ωB97M-V/SMD//B3LYP-D4 with no outer waters run on [MoO(NO₃)(OH)₂(H₂O)₂] in water, distorted octahedral, doublet, ligand bound by 1 O; ligand, in any protonation state: nitrate finished: Wiberg bond order from Mo to the ligand's O = 0.35, Wiberg bond order from Mo to oxo = 1.90, lowest Wiberg bond order from Mo to hydroxide = 0.78, highest Wiberg bond order from Mo to hydroxide = 0.81, lowest Wiberg bond order from Mo to water = 0.18, highest Wiberg bond order from Mo to water = 0.28